Simulation summary

Calculations on the coincidence interface of Ir(111) with two sheets of graphene (lattice-matched at 13:16 surface cells with a 13.9° twist, mismatch strain of -0.5% and -0.5% taken up by graphene) with r2SCAN+rVV10 (remark: an idealized interface) yield a lowest formation energy of an interfacial Ir vacancy (against bulk Ir) of 1.24 eV and a lowest formation energy of an interfacial Ir interstitial (against bulk Ir) of 1.09 eV.
With DFT-r2SCAN, we obtain for the coincidence interface of Ir(111) with Si-terminated 3C-SiC(111) (4:3 coincidence cell, rotation angle 30°, SiC strained by 1.9% and 1.9%) (remark: an idealized interface) a lowest formation energy of an interfacial Ir vacancy (against bulk Ir) of 1.28 eV and a lowest formation energy of an interfacial Ir interstitial (against bulk Ir) of 3.81 eV.